First-principles data

Calculations on a 2D form of Mo3S4Se2 (in-plane ε_xx = ε_yy = +1%) with HSE06@PBE (remark: doubtful) yield an electron affinity of 3.91 eV.
With HSE06@PBE, we obtain for a sheet of Sn2Pb2S3Te (remark: doubtful) an electron affinity of 2.66 eV.
Calculations on a 2D form of PbI2 (lead iodide) with GGA-PBE yield an electron affinity of 3.95 eV.
Calculations on a 2D form of ordered InSe0.5S0.5 (in-plane ε_xx = ε_yy = -1.5%) with HSE06@PBE (remark: doubtful) yield an electron affinity of 3.94 eV.
Calculations on a sheet of W2Mo2S5Se3 (+2.4% uniaxial strain in its plane, at right angles to a shortest lattice vector) with r²SCAN (remark: doubtful) yield an electron affinity of 3.95 eV.
Calculations on a sheet of SnCdSe2 with r²SCAN (remark: doubtful) yield an electron affinity of 3.95 eV.
Calculations on a sheet of Zn2PI with PBEsol+D3(BJ) (remark: doubtful) yield an electron affinity of 2.20 eV.
With HSE06, we obtain for a 2D form of ordered Cd0.5Zn0.5Br2 (fixed CdZnCl4 cell) an electron affinity of 2.79 eV.
Calculations on a 2D form of ordered SnS0.5Se1.5 with LDA (remark: doubtful) yield an electron affinity of 5.61 eV.
Calculations on a 2D form of Bi3SbTe6 with PBE+D3(BJ) yield an electron affinity of 4.16 eV.
With HSE06, we obtain for a 2D form of GeS (germanium monosulfide) an electron affinity of 3.07 eV.
Calculations on a 2D form of ordered HfTe1.5Se0.5 with HSEsol (remark: doubtful: the step to a band edge, which was taken from another method's bands, may not hold here) yield an electron affinity of 4.81 eV.